Computed values

amorphous HfF4, ligand transfer F* + TiCl4 → Cl* + TiFCl3, which hands Cl to a top Hf atom (originally bonded to 6 F), 1.39 nm² cell by r2SCAN+rVV10 (remark: one site of one small amorphous model) -> Bader charge on the reacting F atom in the transition state -0.73 e, Bader charge on the reacting Hf atom in the transition state 2.85 e, Bader charge on the reacting Ti atom in the transition state 2.12 e, Bader charge on the reacting Cl atom in the transition state -0.62 e